First-principles data

Within r2SCAN+SOC, HfIr2Ga (Fmmm) is found to have a theoretical band gap of 0.0 eV.
A freestanding sheet of lead tin selenide (PbSnSe2) (R3m, #160) (4 layers) was studied in rVV10 (remark: doubtful), where its work function equals 5.6 eV.
The (11-20) surface plane of manganese gold nitride (Mn2AuN) (R-3m, #166) (8.6 Å film) was studied in WC (remark: doubtful: it includes the strain energy of another functional's geometry), where its surface energy equals 2.0 J/m².
Within DFT (r2SCAN), the (100) surface of PdNiP (P4/nmm) (10.7 Å film) is found to have a mean distance to the nearest neighbour of 2.248 Å, a distance between the film's outermost nuclei of 9.396 Å and a shortest distance between two atoms of 2.164 Å.